Relaxed structures from a DFT study of these cases:
- an O vacancy with added H near the interface of SiO2 on GaN(1-100)
- an O vacancy near the interface of SiO2 on GaN(1-100)

They can include metastable forms and reference structures, such as a clean host or a free molecule. Learned potentials proposed many of the starting structures, and made any amorphous part.

A periodic cell (Ga80H5N80O69Si35, charge +1), relaxed in r2SCAN:
269
Lattice="12.7344 0 0 0 10.3688 0 -0.7418 0.9081 25.2844" pbc="T T T"
N 10.9 4.71 0.425
Ga 10.905 2.736 0.596
N 4.581 4.834 0.633
Ga 1.394 8.054 0.597
N 10.85 9.898 0.649
N 1.458 10.045 0.599
Ga 1.405 2.804 0.693
N 7.722 4.621 0.706
N 1.399 4.756 0.673
Ga 10.937 7.945 0.65
Ga 7.738 8.016 0.697
Ga 4.595 2.88 0.805
Ga 4.55 8.051 0.783
N 4.62 10.009 0.827
Ga 7.73 2.704 0.946
N 7.696 9.98 0.91
Ga 12.518 0.247 1.498
Ga 12.487 5.434 1.474
N 12.51 2.196 1.578
Ga 9.344 5.371 1.552
Ga 2.973 5.486 1.592
N 9.347 7.318 1.627
N 12.554 7.386 1.588
Ga 9.344 0.217 1.726
Ga 2.985 0.284 1.691
N 2.982 2.235 1.688
N 9.404 2.162 1.728
Ga 6.171 5.428 1.656
N 2.921 7.427 1.666
N 6.155 7.37 1.684
Ga 6.145 0.267 1.838
N 6.112 2.207 1.839
Ga 12.508 2.833 3.415
N 2.971 4.818 3.437
N 9.347 4.783 3.426
N 12.505 4.796 3.354
Ga 12.532 8.018 3.423
N 12.525 9.982 3.38
Ga 9.368 2.83 3.521
Ga 2.966 2.862 3.503
N 6.149 4.807 3.499
Ga 2.941 8.033 3.495
Ga 6.153 8.006 3.519
Ga 9.349 7.981 3.464
N 9.347 9.938 3.532
N 2.963 9.989 3.503
Ga 6.145 2.858 3.609
N 6.143 9.955 3.616
Ga 1.353 5.44 4.338
Ga 10.945 5.432 4.344
Ga 10.96 0.234 4.381
Ga 1.35 0.26 4.371
N 1.355 2.216 4.383
N 10.958 2.191 4.414
Ga 7.764 5.433 4.389
Ga 4.544 5.452 4.403
N 1.356 7.391 4.416
N 4.536 7.397 4.429
N 7.759 7.377 4.422
N 10.957 7.381 4.391
Ga 7.764 0.237 4.454
Ga 4.535 0.256 4.46
N 4.534 2.211 4.466
N 7.772 2.196 4.452
Ga 1.359 2.85 6.215
Ga 10.933 2.845 6.232
N 1.363 4.806 6.198
N 4.553 4.809 6.249
N 7.751 4.799 6.236
N 10.933 4.801 6.204
Ga 1.368 8.033 6.247
Ga 10.95 8.025 6.229
N 1.364 9.988 6.221
N 10.944 9.978 6.231
Ga 7.758 2.846 6.269
Ga 4.548 2.855 6.275
Ga 4.541 8.031 6.266
Ga 7.749 8.025 6.254
N 4.539 9.981 6.283
N 7.748 9.976 6.285
Ga 2.947 5.447 7.144
Ga 9.347 5.44 7.138
Ga 12.517 5.446 7.139
N 2.944 2.211 7.154
N 6.157 2.211 7.175
N 9.348 2.209 7.187
N 12.512 2.208 7.155
Ga 6.157 5.444 7.156
N -0.203 7.396 7.207
N 2.947 7.399 7.211
N 6.142 7.394 7.177
N 9.358 7.391 7.157
Ga -0.211 10.621 7.156
Ga 2.943 10.625 7.167
Ga 6.141 10.622 7.17
Ga 9.353 10.622 7.155
Ga -0.234 2.861 8.965
Ga 2.956 2.853 8.968
Ga 6.156 2.862 8.994
Ga 9.323 2.855 9.014
N -0.222 4.818 8.995
N 2.95 4.811 8.992
N 6.16 4.815 9.009
N 9.338 4.804 8.987
Ga -0.186 8.039 9.05
Ga 6.133 8.036 9.009
Ga 9.355 8.043 8.977
N -0.212 9.986 9.001
N 2.949 9.988 9.005
N 6.131 9.985 9.003
N 9.337 9.997 8.999
Ga 2.952 8.044 9.057
N 1.352 2.193 9.851
N 4.559 2.199 9.874
N 10.922 2.225 9.934
Ga 7.764 5.433 9.929
Ga 10.912 5.446 9.906
Ga 1.375 5.482 9.912
Ga 4.548 5.465 9.902
N 7.758 7.385 9.872
N 10.94 7.397 9.947
Ga 1.374 10.597 9.943
Ga 4.538 10.607 9.931
Ga 7.721 10.649 9.884
Ga 10.934 10.634 9.898
N 7.728 2.238 9.973
N 4.541 7.415 9.995
N 1.393 7.425 10.09
Ga 1.355 2.892 11.604
Ga 7.756 8.07 11.649
Ga 4.557 2.871 11.656
Ga 10.908 2.875 11.745
N 4.57 4.824 11.708
N 1.337 4.851 11.74
N 7.701 10.014 11.694
N 10.932 10 11.73
Ga 7.69 2.861 11.83
N 7.801 4.806 11.809
N 10.883 4.829 11.771
Ga 10.934 8.058 11.752
N 1.388 9.976 11.79
N 4.504 9.988 11.773
Ga 4.553 8.038 11.856
Ga 1.431 8.042 12.009
N 2.927 2.293 12.516
N -0.186 2.205 12.627
Ga 6.156 5.422 12.642
Ga -0.239 5.478 12.599
N 6.241 7.371 12.621
Ga 9.305 10.617 12.598
N 9.326 2.184 12.656
N 9.316 7.45 12.666
Ga -0.216 10.573 12.694
Ga 6.113 10.574 12.706
N 6.064 2.179 12.777
Ga 2.982 5.305 12.833
Ga 9.343 5.481 12.792
Ga 2.948 10.688 12.776
N -0.261 7.386 12.886
N 3.083 7.338 13.11
H 9.354 2.452 13.641
Si 2.881 3.25 14.001
Si -0.026 2.845 14.22
O 6.174 4.481 14.206
O 12.235 4.451 14.23
O 6.089 9.557 14.23
O 9.154 9.812 14.203
Si 6.364 7.984 14.274
Si 9.21 8.219 14.27
O -0.25 9.663 14.285
H 2.86 10.414 14.268
Si 5.749 2.949 14.362
H 11.206 4.668 14.478
Si 12.139 8.117 14.503
O 9.851 4.991 14.618
O 1.491 2.839 14.749
O 4.186 2.798 14.815
Si 3.608 7.441 14.86
O 7.831 7.601 14.894
O 5.2 7.089 14.957
O 10.6 7.786 14.956
O 11.7 1.975 15.099
O 6.447 2.121 15.536
O 2.86 6.291 15.74
O 0.183 7.379 15.703
O 3.576 8.852 15.68
O 8.109 3.883 16.218
Si 9.506 4.639 16.211
Si 11.484 2.251 16.686
O 10.668 3.637 16.733
Si 7.291 2.634 16.806
O 8.198 1.361 17.13
O 0.197 2.463 17.338
O 9.448 5.798 17.315
Si 0.079 7.501 17.336
Si 3.852 9.06 17.29
O 10.749 1.003 17.371
Si 2.762 6.282 17.388
O 0.368 9.059 17.641
O 2.756 10.18 17.709
O 1.217 6.461 17.834
O 3.619 7.561 17.893
O 3.35 4.932 18.028
O 5.26 9.524 17.962
O 6.506 3.125 18.119
O 11.435 7.162 18.071
Si 9.346 1.04 18.189
Si 10.079 6.498 18.64
Si 1.431 9.822 18.575
O 9.061 10.005 18.848
Si 0.518 2.314 18.924
O 1.78 3.202 19.24
O 8.937 7.502 19.158
O 0.803 0.763 19.252
O 9.433 2.254 19.262
Si 3.145 3.998 19.347
Si 5.904 2.601 19.532
O 4.336 2.936 19.484
Si 5.632 9.859 19.537
O 6.133 1.019 19.645
O 1.9 8.765 19.681
O 11.989 2.855 19.751
O 10.466 5.594 19.944
Si 8.54 8.884 19.874
O 6.919 8.977 20.034
Si 10.595 2.372 20.403
O 4.288 9.707 20.456
O 3.035 4.864 20.694
O 6.601 3.295 20.822
O 10.824 0.88 20.936
Si 2.985 8.805 20.874
O 3.606 7.362 21.106
O 8.208 5.342 21.173
O 5.502 5.636 21.196
Si 9.802 5.072 21.343
O 9.398 9.059 21.254
O 10.116 3.483 21.462
Si 3.935 5.877 21.545
Si 6.774 4.713 21.581
O 12.058 9.002 21.768
Si 10.691 9.894 21.806
O 2.063 9.236 22.114
O 10.38 5.748 22.728
Si 0.584 9.33 22.778
O 3.512 5.713 23.114
O 0.302 10.914 23.106
O 6.776 4.66 23.2
O 10.528 10.427 23.316
O 2.623 0.902 23.85
O 8.21 11.044 23.827
O 5.424 11.069 23.888
O 8.291 6.629 23.953
Si 9.896 6.471 24.112
O 5.638 6.797 24.102
O 0.572 8.461 24.136
Si 9.742 1.043 24.29
Si 1.09 1.31 24.262
Si 6.926 5.863 24.262
O 10.086 2.609 24.363
O 0.789 2.874 24.369
Si 4.047 6.593 24.358
O 10.47 7.93 24.371
Si 4.029 1.305 24.503
O 4.081 2.9 24.546
O 3.478 8.074 24.502
H 7.031 8.722 24.474
Si 6.857 1.164 24.55
O 6.943 2.735 24.677
H 0.688 5.997 24.989

A periodic cell (Ga80H5N80O69Si35, charge +1), relaxed in r2SCAN:
269
Lattice="12.7344 0 0 0 10.3688 0 -0.7418 0.9081 25.2844" pbc="T T T"
N 10.891 4.712 0.418
Ga 10.904 2.737 0.592
N 4.572 4.847 0.631
Ga 1.392 8.051 0.607
N 10.85 9.898 0.648
N 1.461 10.041 0.599
Ga 1.404 2.803 0.684
N 7.711 4.628 0.708
N 1.395 4.756 0.67
Ga 10.934 7.944 0.651
Ga 7.737 8.025 0.698
Ga 4.592 2.89 0.802
Ga 4.547 8.067 0.8
N 4.62 10.022 0.829
Ga 7.73 2.711 0.944
N 7.696 9.992 0.908
Ga 12.52 0.247 1.495
Ga 12.482 5.433 1.471
N 12.511 2.197 1.574
Ga 9.338 5.374 1.551
Ga 2.967 5.489 1.595
N 9.343 7.322 1.629
N 12.549 7.385 1.59
Ga 9.345 0.221 1.725
Ga 2.984 0.29 1.692
N 2.981 2.241 1.685
N 9.404 2.166 1.726
Ga 6.164 5.436 1.659
N 2.919 7.43 1.675
N 6.155 7.379 1.688
Ga 6.146 0.276 1.839
N 6.111 2.216 1.835
Ga 12.511 2.833 3.413
N 2.971 4.819 3.438
N 9.347 4.785 3.425
N 12.507 4.796 3.353
Ga 12.532 8.017 3.424
N 12.528 9.981 3.378
Ga 9.371 2.832 3.519
Ga 2.966 2.864 3.502
N 6.149 4.811 3.501
Ga 2.941 8.035 3.502
Ga 6.155 8.011 3.523
Ga 9.35 7.982 3.465
N 9.35 9.939 3.531
N 2.965 9.992 3.504
Ga 6.147 2.862 3.607
N 6.147 9.959 3.616
Ga 1.353 5.439 4.34
Ga 10.947 5.431 4.343
Ga 10.964 0.234 4.38
Ga 1.352 0.26 4.371
N 1.356 2.216 4.383
N 10.961 2.191 4.412
Ga 7.765 5.434 4.389
Ga 4.544 5.454 4.404
N 1.356 7.39 4.418
N 4.538 7.398 4.431
N 7.761 7.378 4.424
N 10.957 7.38 4.391
Ga 7.768 0.239 4.454
Ga 4.538 0.258 4.459
N 4.536 2.212 4.463
N 7.774 2.198 4.45
Ga 1.363 2.848 6.215
Ga 10.941 2.843 6.231
N 1.369 4.803 6.201
N 4.556 4.807 6.249
N 7.756 4.799 6.238
N 10.94 4.799 6.201
Ga 1.372 8.03 6.25
Ga 10.957 8.023 6.229
N 1.369 9.985 6.22
N 10.952 9.976 6.23
Ga 7.765 2.845 6.267
Ga 4.552 2.854 6.273
Ga 4.544 8.03 6.268
Ga 7.755 8.024 6.256
N 4.544 9.98 6.283
N 7.756 9.975 6.284
Ga 2.953 5.444 7.149
Ga 9.357 5.438 7.137
Ga 12.522 5.442 7.143
N 2.95 2.208 7.153
N 6.163 2.209 7.171
N 9.355 2.207 7.185
N 12.518 2.204 7.155
Ga 6.158 5.443 7.153
N -0.199 7.393 7.207
N 2.952 7.395 7.213
N 6.145 7.392 7.178
N 9.364 7.388 7.155
Ga -0.204 10.619 7.159
Ga 2.946 10.622 7.166
Ga 6.148 10.62 7.165
Ga 9.363 10.62 7.154
Ga 2.959 2.847 8.966
Ga -0.225 2.854 8.969
Ga 6.166 2.86 8.987
Ga 9.346 2.852 9.013
N -0.212 4.811 8.994
N 2.96 4.805 9
N 6.161 4.813 9.008
N 9.353 4.801 8.985
Ga 6.138 8.031 9.009
Ga 9.371 8.039 8.975
N -0.201 9.981 9.002
N 2.956 9.982 9.004
N 6.141 9.981 9
N 9.352 9.993 8.998
Ga -0.179 8.034 9.051
Ga 2.955 8.037 9.059
N 1.365 2.184 9.852
N 4.572 2.195 9.869
N 10.934 2.221 9.941
Ga 7.775 5.431 9.905
Ga 10.93 5.439 9.922
Ga 1.376 5.476 9.925
Ga 4.55 5.455 9.91
N 7.767 7.382 9.864
N 10.95 7.391 9.946
Ga 4.545 10.601 9.919
Ga 7.737 10.646 9.871
Ga 10.949 10.632 9.908
N 7.739 2.233 9.963
N 4.547 7.403 10.002
Ga 1.382 10.589 9.951
N 1.4 7.42 10.089
Ga 1.355 2.89 11.606
Ga 4.553 2.861 11.645
Ga 7.787 8.08 11.634
N 1.347 4.848 11.735
N 4.588 4.811 11.749
N 7.721 10.021 11.687
N 10.953 9.992 11.736
Ga 7.73 2.856 11.805
Ga 10.944 2.873 11.766
N 7.797 4.799 11.786
N 10.892 4.82 11.773
Ga 10.961 8.046 11.756
N 1.4 9.956 11.796
N 4.514 9.981 11.76
Ga 4.543 8.033 11.857
Ga 1.417 8.02 12.014
N 2.946 2.276 12.508
N -0.159 2.187 12.626
Ga 6.184 5.464 12.557
N 6.258 7.388 12.61
N 9.326 7.459 12.648
Ga 9.334 10.612 12.604
N 9.341 2.179 12.657
Ga -0.242 5.417 12.705
Ga 6.128 10.547 12.671
Ga -0.199 10.575 12.718
N 6.082 2.173 12.77
Ga 9.36 5.484 12.773
Ga 2.952 10.67 12.77
Ga 2.949 5.285 12.854
N -0.252 7.357 12.885
N 3.1 7.317 13.134
H 9.38 2.463 13.638
Si 2.862 3.205 14.008
Si 0.011 2.872 14.233
O -0.341 4.43 14.238
O 6.235 4.429 14.247
O 6.083 9.566 14.22
O 9.163 9.799 14.202
Si 5.745 2.811 14.35
Si 6.38 7.998 14.266
Si 9.23 8.203 14.262
O -0.221 9.628 14.288
H 2.923 10.396 14.264
Si 12.16 8.082 14.501
O 9.376 5.092 14.564
O 1.539 2.674 14.772
O 4.207 2.8 14.808
O 5.243 7.054 14.941
Si 3.642 7.419 14.877
O 7.836 7.619 14.896
H 6.818 4.67 15.017
O 10.615 7.764 14.95
O 11.745 1.924 15.067
O 6.482 2.104 15.556
O 0.205 7.335 15.697
O 3.646 8.84 15.68
O 2.931 6.282 15.8
Si 9.316 4.694 16.117
O 7.791 4.12 16.331
O 10.271 3.457 16.485
Si 11.345 2.279 16.587
Si 7.23 2.689 16.872
O 8.244 1.499 17.133
O -0.065 2.797 17.329
O 9.517 5.776 17.285
Si 0.109 7.49 17.325
Si 3.869 9.101 17.288
O 10.755 0.991 17.358
Si 2.808 6.312 17.449
O 0.387 9.063 17.565
O 2.765 10.232 17.64
O 1.256 6.476 17.862
O 3.618 7.628 17.934
O 5.266 9.573 17.983
O 3.447 5.008 18.143
O 11.48 7.151 18.095
Si 9.367 1.081 18.192
O 6.386 3.046 18.175
Si 1.403 9.92 18.468
Si 10.103 6.49 18.617
Si 0.415 2.468 18.838
O 8.991 10.057 18.832
O 0.726 0.897 18.993
O 1.706 3.334 19.096
O 8.971 7.53 19.095
O 9.477 2.283 19.27
Si 3.125 3.97 19.362
O 4.211 2.791 19.453
Si 5.791 2.54 19.595
Si 5.629 9.813 19.58
O 1.825 8.957 19.669
O 6.096 0.978 19.782
Si 8.549 8.888 19.843
O 12.007 2.914 19.868
O 10.42 5.582 19.938
O 6.928 8.929 20.026
Si 10.601 2.389 20.446
O 4.297 9.575 20.492
O 6.44 3.338 20.844
O 3.073 4.681 20.799
Si 2.913 8.767 20.834
O 10.831 0.883 20.942
O 3.35 7.234 20.913
O 8.15 5.33 21.158
O 5.459 5.742 21.208
O 9.41 9.059 21.22
Si 9.749 5.071 21.338
O 10.058 3.483 21.493
Si 3.866 5.865 21.529
Si 6.695 4.758 21.58
O 12.053 8.986 21.774
Si 10.694 9.89 21.802
O 2.057 9.154 22.135
O 10.339 5.761 22.712
Si 0.578 9.296 22.79
O 3.475 5.789 23.108
O 0.313 10.885 23.107
O 6.709 4.688 23.198
O 10.524 10.421 23.311
O 2.629 0.897 23.843
O 8.21 11.05 23.825
O 8.27 6.628 23.95
O 5.427 11.082 23.888
Si 9.876 6.474 24.107
O 5.623 6.831 24.121
O 0.55 8.438 24.154
Si 9.744 1.041 24.287
Si 1.094 1.297 24.258
Si 6.899 5.878 24.267
O 10.095 2.606 24.362
O 0.787 2.861 24.364
Si 4.032 6.63 24.365
O 10.448 7.932 24.368
Si 6.86 1.177 24.548
Si 4.029 1.312 24.502
O 4.075 2.908 24.542
O 3.467 8.11 24.516
H 7.039 8.735 24.475
O 6.955 2.75 24.668
H 0.686 6.004 24.988

A periodic cell (Ga80H5N80O69Si35, charge +1), relaxed in r2SCAN:
269
Lattice="12.7344 0 0 0 10.3688 0 -0.7418 0.9081 25.2844" pbc="T T T"
N 10.899 4.711 0.415
Ga 10.91 2.737 0.592
N 4.581 4.844 0.637
Ga 10.94 7.943 0.644
Ga 1.397 8.052 0.604
N 10.856 9.898 0.644
N 1.466 10.042 0.599
Ga 1.41 2.804 0.686
N 7.72 4.627 0.708
N 1.402 4.756 0.67
Ga 7.743 8.023 0.697
Ga 4.598 2.887 0.804
Ga 4.553 8.063 0.796
N 4.625 10.019 0.828
Ga 7.736 2.71 0.944
N 7.702 9.989 0.908
Ga 12.524 0.247 1.494
Ga 9.347 5.374 1.549
Ga 12.488 5.433 1.469
N 12.516 2.197 1.574
Ga 2.973 5.489 1.596
N 9.351 7.321 1.627
N 12.554 7.385 1.588
Ga 9.352 0.22 1.723
Ga 2.989 0.289 1.692
N 2.986 2.24 1.686
N 9.41 2.165 1.726
Ga 6.173 5.435 1.66
N 2.924 7.43 1.673
N 6.161 7.378 1.686
Ga 6.152 0.274 1.838
N 6.117 2.213 1.836
Ga 12.516 2.834 3.413
N 2.976 4.82 3.439
N 9.354 4.785 3.424
N 12.511 4.797 3.351
Ga 12.537 8.018 3.422
N 12.533 9.982 3.377
Ga 9.377 2.833 3.519
Ga 2.972 2.865 3.502
N 6.157 4.811 3.501
Ga 2.946 8.036 3.5
Ga 6.161 8.011 3.522
Ga 9.357 7.982 3.464
N 9.357 9.94 3.53
N 2.971 9.992 3.504
Ga 6.154 2.862 3.607
N 6.153 9.959 3.616
Ga 1.357 5.441 4.338
Ga 10.953 5.432 4.345
Ga 10.969 0.235 4.381
Ga 1.357 0.261 4.371
N 1.362 2.217 4.382
N 10.967 2.192 4.413
Ga 7.773 5.435 4.389
Ga 4.551 5.455 4.403
N 1.361 7.392 4.417
N 4.544 7.399 4.43
N 7.767 7.379 4.423
N 10.963 7.381 4.392
Ga 7.775 0.24 4.453
Ga 4.544 0.259 4.459
N 4.542 2.213 4.463
N 7.781 2.198 4.451
Ga 10.945 2.845 6.232
Ga 1.368 2.85 6.214
N 1.371 4.806 6.197
N 4.562 4.81 6.247
N 7.763 4.801 6.237
N 10.944 4.801 6.205
Ga 1.376 8.033 6.248
Ga 10.961 8.024 6.231
N 1.374 9.988 6.22
N 10.957 9.978 6.232
Ga 7.772 2.847 6.267
Ga 4.558 2.857 6.271
Ga 4.55 8.032 6.267
Ga 7.761 8.026 6.255
N 4.55 9.982 6.282
N 7.763 9.977 6.284
Ga -0.208 5.444 7.145
Ga 2.955 5.448 7.14
Ga 9.36 5.44 7.144
N -0.21 2.207 7.156
N 2.957 2.211 7.152
N 6.168 2.212 7.17
N 9.361 2.209 7.187
Ga 6.167 5.445 7.152
N -0.194 7.395 7.208
N 2.957 7.4 7.211
N 6.152 7.395 7.177
N 9.369 7.391 7.159
Ga -0.199 10.621 7.16
Ga 2.952 10.625 7.165
Ga 6.154 10.623 7.165
Ga 9.368 10.622 7.157
Ga -0.221 2.858 8.968
Ga 2.968 2.854 8.963
Ga 6.173 2.864 8.986
Ga 9.348 2.857 9.015
N -0.208 4.815 8.998
N 2.96 4.811 8.986
N 6.168 4.816 9.004
N 9.353 4.805 8.993
Ga 6.147 8.036 9.009
Ga 9.372 8.04 8.981
N -0.195 9.984 9.005
N 2.962 9.988 9.004
N 6.148 9.985 8.999
N 9.357 9.995 9
Ga -0.176 8.036 9.053
Ga 2.961 8.043 9.057
N 1.373 2.187 9.85
N 4.579 2.198 9.872
N 10.939 2.224 9.94
Ga 7.773 5.433 9.925
Ga 10.931 5.442 9.929
Ga 1.383 5.481 9.92
Ga 4.554 5.467 9.888
N 7.769 7.385 9.872
N 10.954 7.394 9.949
Ga 1.389 10.591 9.949
Ga 4.554 10.604 9.919
Ga 7.742 10.646 9.877
Ga 10.953 10.634 9.909
N 7.742 2.235 9.965
N 4.552 7.414 9.997
N 1.406 7.425 10.09
Ga 1.355 2.897 11.595
Ga 4.574 2.887 11.639
Ga 7.781 8.069 11.649
N 4.574 4.831 11.703
N 1.359 4.854 11.739
N 7.724 10.017 11.69
N 10.959 9.993 11.736
Ga 7.735 2.869 11.806
Ga 10.942 2.881 11.762
N 7.792 4.806 11.802
N 10.896 4.826 11.78
Ga 10.956 8.045 11.76
N 1.413 9.964 11.802
N 4.526 9.984 11.76
Ga 4.563 8.032 11.858
Ga 1.421 8.024 12.013
N 2.963 2.288 12.512
N -0.154 2.191 12.622
Ga 6.164 5.439 12.624
N 6.255 7.383 12.629
Ga 9.336 10.615 12.601
N 9.345 2.182 12.653
Ga -0.239 5.427 12.705
N 9.328 7.46 12.659
Ga -0.197 10.577 12.714
Ga 6.14 10.552 12.683
N 6.086 2.17 12.786
Ga 2.984 5.312 12.807
Ga 9.354 5.479 12.802
Ga 2.97 10.672 12.755
N -0.247 7.367 12.886
N 3.103 7.318 13.136
H 9.388 2.47 13.633
Si 2.805 3.236 13.967
Si -0.001 2.871 14.228
O -0.273 4.442 14.239
O 6.002 4.49 14.202
O 6.08 9.577 14.232
O 9.17 9.813 14.203
Si 5.84 2.931 14.332
Si 6.381 8.003 14.282
Si 9.233 8.216 14.269
O -0.2 9.64 14.289
H 2.976 10.445 14.264
Si 12.165 8.096 14.503
O 9.497 5.06 14.573
O 1.538 2.645 14.771
O 4.159 2.711 14.885
Si 3.634 7.424 14.885
O 7.842 7.638 14.905
O 5.231 7.103 14.978
O 10.623 7.79 14.954
O 11.71 1.947 15.055
H 4.037 1.98 15.515
O 6.39 2.128 15.586
O 0.208 7.35 15.7
O 3.585 8.843 15.697
O 2.919 6.269 15.788
Si 9.366 4.681 16.129
O 7.912 4.012 16.33
Si 11.386 2.276 16.604
O 10.427 3.548 16.591
Si 7.248 2.671 16.869
O 8.202 1.418 17.108
O 0.055 2.643 17.297
O 9.485 5.81 17.272
Si 0.094 7.49 17.328
Si 3.85 9.071 17.307
O 10.742 1.002 17.352
Si 2.788 6.289 17.436
O 0.378 9.062 17.584
O 2.759 10.222 17.672
O 1.239 6.467 17.855
O 3.614 7.591 17.935
O 5.251 9.557 17.982
O 3.402 4.966 18.118
O 11.466 7.155 18.094
Si 9.342 1.05 18.169
O 6.406 3.042 18.174
Si 1.4 9.888 18.508
Si 10.089 6.483 18.611
O 9.014 10.015 18.814
Si 0.43 2.409 18.853
O 0.746 0.849 19.1
O 8.958 7.504 19.129
O 1.698 3.294 19.16
O 9.413 2.245 19.264
O 4.223 2.793 19.441
Si 3.117 3.956 19.371
Si 5.805 2.54 19.589
Si 5.626 9.81 19.577
O 1.841 8.884 19.667
O 6.095 0.974 19.767
O 11.95 2.898 19.773
Si 8.547 8.876 19.847
O 10.425 5.568 19.926
O 6.924 8.93 20.026
Si 10.567 2.373 20.408
O 4.292 9.583 20.489
O 3.081 4.692 20.793
Si 2.923 8.759 20.848
O 10.832 0.881 20.925
O 6.446 3.324 20.851
O 3.387 7.241 20.962
O 8.158 5.318 21.156
O 5.472 5.727 21.212
O 9.402 9.066 21.226
Si 9.758 5.061 21.327
O 10.061 3.471 21.47
Si 3.885 5.854 21.545
Si 6.709 4.744 21.584
O 12.053 8.992 21.77
Si 10.691 9.894 21.795
O 2.054 9.175 22.129
O 10.344 5.748 22.706
Si 0.575 9.306 22.787
O 3.49 5.76 23.122
O 0.312 10.894 23.108
O 6.723 4.68 23.202
O 10.527 10.429 23.303
O 2.632 0.897 23.844
O 8.214 11.05 23.824
O 8.278 6.627 23.947
O 5.431 11.079 23.888
Si 9.884 6.47 24.099
O 5.63 6.825 24.12
O 0.553 8.444 24.149
Si 9.748 1.044 24.284
Si 1.098 1.301 24.259
Si 6.909 5.875 24.266
O 10.097 2.609 24.36
O 0.794 2.865 24.366
Si 4.041 6.619 24.37
O 10.457 7.929 24.361
Si 6.864 1.174 24.549
Si 4.034 1.31 24.502
O 4.08 2.906 24.544
O 3.471 8.099 24.513
H 7.043 8.733 24.474
O 6.957 2.746 24.671
H 0.693 6.002 24.988
